Computed values

Q: What does transition-state theory on r2SCAN+rVV10 give for the Ru monomer on Mo(110) with a quarter of the first-layer atoms replaced by Pt (remark: not checked against measurements; the added element's arrangement is assumed; the prefactor is assumed, and may be tenfold off)?
A: The rate per path of exchange with a surface atom (25 °C) is 5.7e-05 s⁻¹, the rate per path of exchange with a surface atom (100 °C) is 0.11 s⁻¹, the rate per path of exchange with a surface atom (250 °C) is 640 s⁻¹ and the rate per path of exchange with a surface atom (400 °C) is 78000 s⁻¹.

Task: estimate the transition-state theory on PBEsol with r2SCAN+rVV10's prefactor result for Zn/Zn(1 ML)/Cu(100) with the overlayer pseudomorphic, single adatom (remark: not checked against measurements; the added element's arrangement is assumed; the prefactor is assumed, and may be tenfold off; only a scale, as the barrier is under 3 kT).
Answer: rate per path of exchange with a surface atom (400 °C) 2.6e+11 s⁻¹

Q: What does transition-state theory on r2SCAN+rVV10 give for the W monomer on a monolayer of Au strained pseudomorphically to Ru(0001) (remark: not checked against measurements; the adatom is metastable, as it's lower once it enters or rearranges the surface; functionals disagree on its spin; the added element's arrangement is assumed; the prefactor is assumed, and may be tenfold off)?
A: The rate per path of exchange with a surface atom (25 °C) is 22000 s⁻¹, the rate per path of exchange with a surface atom (100 °C) is 920000 s⁻¹, the rate per path of exchange with a surface atom (250 °C) is 6.3e+07 s⁻¹ and the rate per path of exchange with a surface atom (400 °C) is 6.6e+08 s⁻¹.

Task: estimate the transition-state theory on r2SCAN+rVV10 result for the Mo monomer on W(110) with a quarter of the first-layer atoms replaced by Pd (remark: not checked against measurements; the added element's arrangement is assumed; the prefactor is assumed, and may be tenfold off).
Answer: rate per path of exchange with a surface atom (25 °C) 6.3e-06 s⁻¹, rate per path of exchange with a surface atom (100 °C) 0.023 s⁻¹, rate per path of exchange with a surface atom (250 °C) 260 s⁻¹ and rate per path of exchange with a surface atom (400 °C) 47000 s⁻¹

Task: estimate the transition-state theory on RPBE result for a single Ni adatom on Ni(100) (remark: the same calculation in r2SCAN+rVV10 missed its lab check on barriers; the prefactor is assumed, and may be tenfold off).
Answer: rate per path of exchange with a surface atom (25 °C) 8e-06 s⁻¹, rate per path of exchange with a surface atom (100 °C) 0.028 s⁻¹, rate per path of exchange with a surface atom (250 °C) 310 s⁻¹ and rate per path of exchange with a surface atom (400 °C) 54000 s⁻¹

Q: What does transition-state theory on RPBE with PBEsol's prefactor give for the Mo monomer on Ta(110) with a quarter of the first-layer atoms replaced by Co (remark: not checked against measurements; the adatom is metastable, as it's lower once it enters or rearranges the surface; the slab's magnetism may be an artefact; the added element's arrangement is assumed; the prefactor is assumed, and may be tenfold off)?
A: The rate per path of exchange with a surface atom (25 °C) is 7.3e+07 s⁻¹, the rate per path of exchange with a surface atom (100 °C) is 6.7e+08 s⁻¹, the rate per path of exchange with a surface atom (250 °C) is 8.3e+09 s⁻¹ and the rate per path of exchange with a surface atom (400 °C) is 3.4e+10 s⁻¹.

Q: What does transition-state theory on RPBE with PBEsol's prefactor give for a single Rh atom adsorbed on Ir(110) (remark: the same calculation in r2SCAN+rVV10 missed its lab check on barriers; the prefactor is assumed, and may be tenfold off)?
A: The rate per path of exchange with a surface atom (25 °C) is 2.6e-08 s⁻¹, the rate per path of exchange with a surface atom (100 °C) is 0.00024 s⁻¹, the rate per path of exchange with a surface atom (250 °C) is 7.6 s⁻¹ and the rate per path of exchange with a surface atom (400 °C) is 2400 s⁻¹.

Task: estimate the transition-state theory on RPBE result for a single Ru adatom on Co(0001) with Ag in a quarter of its top layer (remark: not checked against measurements; the added element's arrangement is assumed; the prefactor is assumed, and may be tenfold off).
Answer: rate per path of exchange with a surface atom (25 °C) 9.6e-09 s⁻¹, rate per path of exchange with a surface atom (100 °C) 0.00013 s⁻¹, rate per path of exchange with a surface atom (250 °C) 6.4 s⁻¹ and rate per path of exchange with a surface atom (400 °C) 2600 s⁻¹

Task: estimate the transition-state theory on PBEsol with r2SCAN+rVV10's prefactor result for an Al self-adatom on Al(111) with 25 at.% Si in the outermost layer (remark: not checked against measurements; the added element's arrangement is assumed; the prefactor is assumed, and may be tenfold off).
Answer: rate per path of exchange with a surface atom (25 °C) 3500 s⁻¹, rate per path of exchange with a surface atom (100 °C) 220000 s⁻¹, rate per path of exchange with a surface atom (250 °C) 2.6e+07 s⁻¹ and rate per path of exchange with a surface atom (400 °C) 3.6e+08 s⁻¹

Task: estimate the transition-state theory on r2SCAN+rVV10 with PBEsol's prefactor result for an adsorbed Ir monomer on Ti(0001) stretched biaxially by 3% (remark: not checked against measurements; the program warned about an electronic state; the prefactor is assumed, and may be tenfold off).
Answer: rate per path of exchange with a surface atom (25 °C) 0.00015 s⁻¹, rate per path of exchange with a surface atom (100 °C) 0.27 s⁻¹, rate per path of exchange with a surface atom (250 °C) 1400 s⁻¹ and rate per path of exchange with a surface atom (400 °C) 160000 s⁻¹

Q: What does transition-state theory on PBEsol give for a homoepitaxial Rh adatom on Rh(110) (remark: the same calculation in r2SCAN+rVV10 missed its lab check on barriers; functionals disagree on its spin; the prefactor is assumed, and may be tenfold off)?
A: The rate per path of exchange with a surface atom (25 °C) is 0.0021 s⁻¹, the rate per path of exchange with a surface atom (100 °C) is 2.0 s⁻¹, the rate per path of exchange with a surface atom (250 °C) is 4900 s⁻¹ and the rate per path of exchange with a surface atom (400 °C) is 380000 s⁻¹.

Q: What does transition-state theory on r2SCAN+rVV10 give for a single Mo atom adsorbed on Au(100) (remark: this method missed its lab check on barriers; the adatom is metastable, as it's lower once it enters or rearranges the surface; functionals disagree on its spin; the prefactor is assumed, and may be tenfold off)?
A: The rate per path of exchange with a surface atom (25 °C) is 4.7e+08 s⁻¹, the rate per path of exchange with a surface atom (100 °C) is 2.8e+09 s⁻¹, the rate per path of exchange with a surface atom (250 °C) is 2.1e+10 s⁻¹ and the rate per path of exchange with a surface atom (400 °C) is 6.6e+10 s⁻¹.